Computed values

BaThSb2 (#166) by r²SCAN + SOC -> valence-band Δ_SO 0.56 eV, energy separation of the spin-split valence bands 0.00 meV, linear-in-k valence-band spin-splitting parameter 0.00 eV Å, conduction-band spin splitting Δ_c 0.00 meV, conduction band spin splitting parameter α_c 0.00 eV Å